First-principles data

r2SCAN with independent particles and G0W0's gap gives α-copper(I) azide (on the r2SCAN structure) an ε∞ of 5.18.